Simulation summary

Within LAK on r2SCAN geometries, an O atom (bonded to 1 In, 2 Ga and 1 Zn at 1.85 to 2.60 Å) in low-density amorphous InGaZnO4 (5.53 g/cm³) (quenched, defect-free, sample ID 3) (remark: such values missed their lab check; a learned potential made the glass) is found to have a quadrupole coupling C_Q of ¹⁷O of -3.10 MHz.